HSE06 hybrid DFT run on beta-cristobalite SiO2 [I-42d], Na substituting for Si, 1 in 16 finished: theoretical widest gap near the Fermi level = 4.723 eV, theoretical gap between filled and empty levels = 0.256 eV, net spin moment of the cell = 3 μB, largest spin moment on one atom = 0.549 μB; vs observed: undoped SiO2 (phase not stated): band gap = 9.0 eV (300 K)
r2SCAN meta-GGA run on SnS [I4/m], (1 0 0) slab, d_slab = 11.1 Å finished: theoretical band gap = 1.54 eV; vs observed: bulk SnS (Pnma): band gap = 1.07 eV
DFT (PBEsol) run on CdZn4Se2Te3 [R3m] finished: formation energy = -0.46 eV per atom
r2SCAN meta-GGA run on AgZnGa [P3m1] finished: density of states within about 0.2 eV of the Fermi level = 0.300 states/eV per atom, mean Fermi velocity = 10.74 10⁵ m/s
r2SCAN+D3(BJ) run on rhombohedral LaAlO3 [R-3c], Ti incorporated on the La sublattice, 1 in every 8 substituted (remark: doubtful: the run may have ended in a false, metastable or unconverged electronic or spin state) finished: largest spin moment on one atom = 0.822 μB
SevenNet-l3i5 (machine-learned potential) run on InGa4As5 [I-4m2] finished: formation energy = -0.32 eV per atom
r2SCAN meta-GGA run on CoPt2Cu, (110) film, ~8 Å thick, outermost Co replaced by Rh finished: magnetic moment = 0.56 μB per atom
DFT (PBEsol) run on RbCdSbCl6 [P312] finished: volume = 32.3 Å³ per atom
SevenNet-l3i5 (machine-learned potential) run on Ti4GaC2 [Cmcm], neutral Ti vacancy (4-fold site), 42-atom cell, from the pure elements finished: formation energy = 5.06 eV
WC run on Ba2NiO4 [I4/mmm], (0 0 1) slab, d_slab = 6.4 Å finished: theoretical band gap = 0.00 eV
HSE06 hybrid DFT run on Y4CTe2 [C2/m], (1 1 0) slab, d_slab = 10.9 Å finished: density of states within about 0.2 eV of the Fermi level = 0.465 states/eV per atom
optB88-vdW run on CsYCdBr6 [P312] finished: theoretical smallest direct gap = 3.257 eV
DFT-LDA run on TaMoSe3Te [Pmm2], Fe incorporated on the Mo sublattice (next to 4 Se and 2 Te), x_Fe = 25% finished: density of states within about 0.4 eV of the Fermi level = 0.507 states/eV per atom
GFN1-xTB (tight binding) run on Al2InGaP3Sb [Amm2] finished: shear modulus (Hill average) = 26.73 GPa, Young's modulus (Hill average) = 71.37 GPa, highest zone-centre vibration of the computed cell = 402.3 cm⁻¹, Poisson's ratio (Hill average) = 0.335, Vickers hardness (empirical estimate) = 4.036 GPa, longitudinal speed of sound in a polycrystal = 5.183 km/s
DFT (PBEsol) run on A15 V3Pt [Pm-3n], Ga substituting for Pt, 1 in 8 finished: density of states within about 0.4 eV of the Fermi level = 1.141 states/eV per atom
r2SCAN meta-GGA run on ZrPtZn2 [F-43m], Al incorporated on the Zn sublattice (next to 4 Pt and 4 Zn), 1 in every 16 substituted finished: lattice constant a = 6.372 Å, mean distance from the doped site to its 8 nearest neighbours = 2.740 Å, change in volume per atom = 0.160 %
DFT-LDA run on Sc4RhNi2 [R-3m] (remark: doubtful: it includes the strain energy of another functional's geometry) finished: formation energy = -0.54 eV per atom
r2SCAN meta-GGA run on HfNi7As2 [I4/mmm], (1 0 0) slab, d_slab = 7.4 Å finished: work function = 4.47 eV
DFT (PBEsol) run on Nb4Rh [R-3m], (11-20) surface, 9.1 Å film finished: theoretical band gap = 0.00 eV
r2SCAN+D3(BJ) run on Ta3MoS7Se [R3m], neutral Se-on-Ta antisite (site 3 of 3), 36-atom cell finished: density of states within about 0.4 eV of the Fermi level = 0.347 states/eV per atom
DFT-LDA run on Ga3Al5N7As [Cm], neutral Ga vacancy defect (site 1 of 3), 32-atom cell, μi = μi(pure element) (remark: doubtful: it includes the strain energy of another functional's geometry) finished: formation energy = 1.66 eV
DFT (PBEsol) run on Ti3Al [I4/mmm], Zn incorporated on the Al sublattice, 1 in every 9 substituted finished: substitution energy = 0.48 eV
HISS run on BaMg2AgIn [I4mm], neutral interstitial O, 45 atoms per supercell finished: density of states within about 0.4 eV of the Fermi level = 0.562 states/eV per atom
r2SCAN+SOC run on Rb2WClBr5 [I4mm], neutral W vacancy defect, 36 atoms per supercell (remark: doubtful: a missing or small moment may come from starting with too little spin, or none) finished: density of states within about 0.4 eV of the Fermi level = 0.543 states/eV per atom
DFT-LDA run on CsC2N5 [C2/c], (0 0 1) slab, d_slab = 15.0 Å finished: electron affinity = 2.44 eV
DFT (PBEsol) run on Y4GaAsS2 [P2/m], Cl incorporated on the S sublattice (site 2 of 2), 1 in every 8 substituted finished: density of states within about 0.4 eV of the Fermi level = 0.349 states/eV per atom
rMS-RPBEl run on 4Hc-TaSe2 [P63mc], W substituting for Ta (site 1 of 2), 1 in 12 (remark: doubtful: it includes the strain energy of another functional's geometry) finished: substitution energy = 0.94 eV
r2SCAN meta-GGA run on MgAc2O4 [I4/mmm], neutral Mg vacancy defect, 35 atoms per supercell (remark: doubtful: the result may have an error that comes from the set-up or the analysis) finished: mean outward shift of the defect site's first shell of neighbours = 0.018 Å
DFT (PBEsol) run on ZrZn2Sb [I-4m2], (1 0 0) slab, d_slab = 6.0 Å finished: density of states within about 0.2 eV of the Fermi level = 0.601 states/eV per atom
HSE12 run on CuAlSe2 [P42/m], (1 0 1) slab, d_slab = 4.2 Å finished: ionization energy = 6.24 eV
DFT (PBEsol) run on Sc2HfIn [P4/mmm], Lu incorporated on the Sc sublattice, 1 in every 16 substituted finished: density of states within about 0.4 eV of the Fermi level = 0.973 states/eV per atom
r2SCAN meta-GGA run on In4Ga2As3Sb3 [Pm], neutral As vacancy defect (site 3 of 3), 24 atoms per supercell finished: mean outward shift of the defect site's first shell of neighbours = -0.116 Å, largest shift of a host atom = 0.693 Å